{"formula": "Ba3Si4Zn2", "sg": "C2/m", "xc": "DFT-r2SCAN", "unscreened Drude plasma energy [eV]": 1.97, "lowest principal unscreened plasma frequency [eV]": 1.01, "lowest volume plasmon energy E_p [eV]": 11.20, "solar absorptivity of the opaque material [%]": 60, "visible transmittance T_vis at a film thickness of 10 nm [%]": 34, "energy width ΔE of the hyperbolic window [eV]": 0.00}
{"formula": "AuCa4Cu", "sg": "C2/c", "xc": "DFT-r2SCAN", "unscreened Drude plasma energy [eV]": 3.09, "lowest principal unscreened plasma frequency [eV]": 2.88, "lowest volume plasmon energy E_p [eV]": 10.02, "localized surface plasmon resonance quality factor −ε_1/ε_2 at 633 nm": 1.1, "solar absorptivity of the opaque material [%]": 31, "visible transmittance T_vis at a film thickness of 10 nm [%]": 50}
{"formula": "ZrTi2Co", "sg": "Cmcm", "xc": "DFT-r2SCAN", "unscreened Drude plasma energy [eV]": 3.31, "lowest principal unscreened plasma frequency [eV]": 2.80, "lowest volume plasmon energy E_p [eV]": 15.80, "solar absorptivity of the opaque material [%]": 42, "visible transmittance T_vis at a film thickness of 10 nm [%]": 16, "energy width ΔE of the hyperbolic window [eV]": 0.00}
{"formula": "Cu2La4Pd5", "sg": "P2/m", "xc": "DFT-r2SCAN", "unscreened Drude plasma energy [eV]": 2.90, "lowest volume plasmon energy E_p [eV]": 10.45, "solar absorptivity of the opaque material [%]": 48, "visible transmittance T_vis at a film thickness of 10 nm [%]": 33, "energy width ΔE of the hyperbolic window [eV]": 0.00, "mean imaginary part of the interband dielectric function from 800 to 2500 nm": 30}
{"formula": "Co2GaNb2", "sg": "Immm", "xc": "DFT-r2SCAN", "unscreened Drude plasma energy [eV]": 4.34, "lowest principal unscreened plasma frequency [eV]": 3.81, "lowest volume plasmon energy E_p [eV]": 16.77, "solar absorptivity of the opaque material [%]": 39, "visible transmittance T_vis at a film thickness of 10 nm [%]": 18, "energy width ΔE of the hyperbolic window [eV]": 0.00}
{"formula": "Ga5Ni6Zn", "sg": "Cmmm", "xc": "DFT-r2SCAN", "unscreened Drude plasma energy [eV]": 6.87, "lowest principal unscreened plasma frequency [eV]": 6.73, "lowest volume plasmon energy E_p [eV]": 15.34, "localized surface plasmon resonance quality factor −ε_1/ε_2 at 633 nm": 0.15, "solar absorptivity of the opaque material [%]": 38, "visible transmittance T_vis at a film thickness of 10 nm [%]": 41}
{"formula": "CuMoPd6", "sg": "P4/mmm", "xc": "DFT-r2SCAN", "unscreened Drude plasma energy [eV]": 3.19, "lowest principal unscreened plasma frequency [eV]": 2.13, "lowest volume plasmon energy E_p [eV]": 8.37, "localized surface plasmon resonance quality factor −ε_1/ε_2 at 633 nm": 0.41, "solar absorptivity of the opaque material [%]": 31, "visible transmittance T_vis at a film thickness of 10 nm [%]": 12}
{"formula": "TiCu5", "sg": "Cmmm", "xc": "DFT-r2SCAN", "unscreened Drude plasma energy [eV]": 4.05, "lowest principal unscreened plasma frequency [eV]": 2.94, "lowest volume plasmon energy E_p [eV]": 12.13, "solar absorptivity of the opaque material [%]": 42, "visible transmittance T_vis at a film thickness of 10 nm [%]": 18, "energy width ΔE of the hyperbolic window [eV]": 0.00}